Computed values

F-terminated m-HfO2(-111) (18.3 F nm⁻²), ligand transfer F* + GaCl3 → Cl* + GaFCl2, which hands Cl to a top Hf atom (originally bonded to 5 F and 3 O), 1.31 nm² surface cell by rev-vdW-DF2//r2SCAN+rVV10 (remark: not checked against measurements; the starting site has a lower form; the surface is metastable, as it has a lower form) => ΔE_ads before reaction (negative if bound) -0.65 eV
CaAg in Cmcm, no. 63, r²SCAN meta-GGA geometry, axes labelled b, c, a from longest to shortest by r2SCAN meta-GGA => ρ₀λ product along a (constant mean free path approximation) 17.7 ×10⁻¹⁶ Ω m², (ρ₀λ)_b, constant mean free path 15.5 ×10⁻¹⁶ Ω m², ρλ along the c axis at constant λ 10.1 ×10⁻¹⁶ Ω m², ρ_0λ from the directionally averaged conductivity in the constant-mean-free-path approximation 13.6 ×10⁻¹⁶ Ω m²
isolated neutral Be–Sb atom pair, vs. E_cm, classical scattering on the repulsive part of V(r), lowest state found by scalar-relativistic MP2 (remark: not checked against measurements) => momentum-transfer cross section at 100 eV 2.52 Å², momentum-transfer cross section at 300 eV 1.37 Å², momentum-transfer cross section at 1000 eV 0.604 Å², momentum-transfer cross section at 3000 eV 0.248 Å²
amorphous InGaZnO4, O atom (neighbours Ga at 1.85 Å (which has 4 O), Zn at 2.00 Å (4 O), In at 2.09 Å (6 O), Zn at 2.14 Å (5 O); 2.42 Å from the defect) at interstitial H (charge -1; as H on metal; nearest metals Zn at 1.6 Å, Zn at 1.7 Å, Ga at 2.5 Å, Ga at 2.8 Å and In at 3.5 Å) by r2SCAN meta-GGA (remark: such values missed their lab check; a learned potential made the glass; usually not the lowest form at this charge; includes a lasting rearrangement of the glass) => ¹⁷O quadrupolar coupling constant C_Q -2.37 MHz, η (EFG) 0.28